Computed values

Crystal, System, Theory, Remark, Energy of the substitutional Ni above the most stable state of Ni there [eV], Energy of the pair of substitutional Ni and a vacancy on Cu sites above the most stable state of Ni there [eV], Energy of the Ni interstitial or interstitialcy above the most stable state of Ni there [eV]
Ni interface diffusion at the Cu(111) ∥ β-Si3N4(0001) CSL interface, "9:1 heterointerface supercell, azimuthal angle 0°, misfit strain of -0.3% and -0.3% accommodated in Si3N4", RPBE, the same calculation in r2SCAN missed its lab check; an idealized interface, 0.00, 0.66, 0.29